Computed values

vdW-DF-C09 run on La2Ni2AsP [P-6m2] finished: density of states within about 0.2 eV of the Fermi level = 0.495 states/eV per atom
GGA-PBEsol run on monoclinic Ca2PtAu [P21/m], (010) facet, 6.6 Å slab finished: density of states within about 0.2 eV of the Fermi level = 0.480 states/eV per atom
SOGGA run on tetragonal ThPt2 [I4/mmm], (001) facet, 14.3 Å slab finished: density of states within about 0.2 eV of the Fermi level = 0.335 states/eV per atom
r2SCAN meta-GGA run on Pt4Ni4Ga, slab model of the (100) surface, about 8 Å thick, orientation given in the ordered crystal's axes, with cobalt in place of the outermost nickel finished: density of states within about 0.2 eV of the Fermi level = 0.936 states/eV per atom, spin polarisation near the Fermi level = -59.99 %, largest spin moment on one atom = 2.044 μB
HSE03 run on tetragonal Pu2Pt2In [P4/mbm] (remark: not the ground state) finished: density of states within about 0.2 eV of the Fermi level = 0.550 states/eV per atom, spin polarisation near the Fermi level = 16.24 %, largest spin moment on one atom = 4.737 μB
r²SCAN+rVV10 run on orthorhombic Mg2CuNiGe2 [Ibam], (010) facet, 12.3 Å slab finished: density of states within about 0.2 eV of the Fermi level = 0.540 states/eV per atom
r²SCAN+rVV10 run on hexagonal MgScCu2 [P63/mmc], (10-10) facet, 11.4 Å slab finished: density of states within about 0.2 eV of the Fermi level = 0.677 states/eV per atom
rSCAN run on RhGa4 [P-421c] finished: density of states within about 0.2 eV of the Fermi level = 0.258 states/eV per atom
r²SCAN+rVV10 run on NbRh [Pmma], (110) surface, 3.7 Å film finished: density of states within about 0.2 eV of the Fermi level = 0.743 states/eV per atom
optB88-vdW run on Ag2TcBr6 [R-3] finished: density of states within about 0.2 eV of the Fermi level = 1.084 states/eV per atom
GGA-PBEsol run on tetragonal FeCoPd2 [I4/mmm], (100) facet, 7.5 Å slab finished: density of states within about 0.2 eV of the Fermi level = 0.953 states/eV per atom, spin polarisation near the Fermi level = -63.98 %
GGA-PBEsol run on monoclinic Ni3Sn2Sb2 [Cm], (010) facet, 4.0 Å slab finished: density of states within about 0.2 eV of the Fermi level = 0.596 states/eV per atom
r²SCAN+D3(BJ) run on monoclinic ZrTiSe2Te2 [P2/m], freestanding sheet, 1 monolayer finished: density of states within about 0.2 eV of the Fermi level = 0.247 states/eV per atom
r2SCAN meta-GGA run on tetragonal ScRh4 [I4/m], (110) facet, 4.3 Å slab finished: density of states within about 0.2 eV of the Fermi level = 1.362 states/eV per atom
DFT-LDA run on Mg3Y2Sc [P4/mmm], (110) surface, 10.4 Å film finished: density of states within about 0.2 eV of the Fermi level = 1.463 states/eV per atom
DFT-LDA run on NaCl-type RuH, (110) facet, 9.8 Å slab finished: density of states within about 0.2 eV of the Fermi level = 0.762 states/eV per atom